Relaxed structures from a DFT study of the gas-phase protolysis MnCp2 + CH3CH2OH → Mn(CH3CH2O)Cp + CpH

They can include metastable forms and fragments. Learned potentials proposed many of the starting structures.

A free molecule (7 C, 10 H, 1 Mn and 1 O atoms, sextet), relaxed in ωB97X-D3(BJ):
19
pbc="F F F"
Mn -0.27 -0.448 -0.427
C -1.294 2.262 0.861
H -1.66 3.202 1.304
H -1.045 1.575 1.69
H -0.363 2.49 0.311
C -2.327 1.63 -0.069
H -3.261 1.447 0.498
H -2.584 2.352 -0.869
O -1.877 0.433 -0.638
C 2.051 -0.469 0.011
H 2.596 0.441 0.262
C 1.431 -1.356 0.937
H 1.418 -1.244 2.022
C 0.852 -2.428 0.2
H 0.318 -3.281 0.62
C 1.114 -2.203 -1.182
H 0.818 -2.855 -2.005
C 1.857 -0.994 -1.299
H 2.226 -0.555 -2.227

The reactants' complex (12 C, 16 H, 1 Mn and 1 O atoms, sextet), relaxed in ωB97X-D3(BJ):
30
pbc="F F F"
Mn 0.151 -0.62 -0.017
C 2.172 -1.647 0.897
H 2.737 -2.364 0.3
C 2.363 -0.237 0.912
H 3.102 0.312 0.326
C 1.437 0.322 1.838
H 1.353 1.375 2.11
C 0.683 -0.748 2.404
H -0.104 -0.65 3.153
C 1.142 -1.96 1.828
H 0.757 -2.958 2.044
C -1.24 -1.391 -2.069
H -0.817 -1.498 -3.07
C -1.147 -2.35 -1.021
H -0.66 -3.324 -1.082
C -1.86 -1.838 0.104
H -2.005 -2.351 1.056
C -2.371 -0.558 -0.244
H -2.977 0.085 0.397
C -2.004 -0.295 -1.592
H -2.293 0.59 -2.167
C -0.404 2.923 -0.136
H -0.221 3.932 0.266
H -0.652 2.255 0.703
H -1.279 2.976 -0.803
C 0.825 2.423 -0.874
H 1.085 3.084 -1.718
H 1.696 2.37 -0.207
O 0.651 1.085 -1.375
H -0.12 1.057 -1.961
